First-principles data

AM05 gives a neutral Zr-on-Pd antisite in intermetallic ZrPdIn5 (space group P4/mmm, no. 123) (28-atom simulation cell, with respect to the elemental phases) (remark: doubtful: it includes the strain energy of another functional's geometry) a defect formation enthalpy ΔHf of 1.48 eV.
LDA predicts that a neutral Te vacancy (site 1 of 4) in MgCd5Te6 (space group R3) (24-atom cell, from the pure elements) (remark: doubtful: it includes the strain energy of another functional's geometry) has a defect formation enthalpy ΔHf of 3.17 eV.
SevenNet-0 (machine-learned potential) gives a neutral Y vacancy in Y2GaSnGe (space group P21/m) (30-atom cell, from the pure elements) a defect formation enthalpy ΔHf of 2.62 eV.
vdW-DF2 gives neutral Cu in an interstitial position in HgAg2SiSe2Te2 (space group C2, no. 5) (32-atom simulation cell, with respect to the elemental phases) (remark: doubtful: it includes the strain energy of another functional's geometry) a defect formation enthalpy ΔHf of 1.68 eV.
r2SCAN+D3(BJ) predicts that neutral Li in an interstitial position in aluminum chloride (space group R-3, no. 148) (in the aluminum-rich limit, using a cell of 32 atoms) has a defect formation enthalpy ΔHf of 0.98 eV.
HSE gives a neutral Al-on-In antisite (10-fold site) in In5Al (space group Fmmm) (24-atom cell, In-rich) (remark: doubtful: it includes the strain energy of another functional's geometry) a defect formation enthalpy ΔHf of -0.30 eV.
HSE gives a neutral vacancy on the S sublattice (next to 2 In and 1 Sc) in a sheet of scandium indium sulfide (ScInS3) (20-atom simulation cell, with respect to the elemental phases) a defect formation enthalpy ΔHf of 2.15 eV.
AM05 gives a neutral Co-on-Nb antisite in intermetallic NbCo2Cu (space group Fm-3m, no. 225) (32-atom simulation cell, with respect to the elemental phases) (remark: doubtful: it includes the strain energy of another functional's geometry) a defect formation enthalpy ΔHf of 1.76 eV.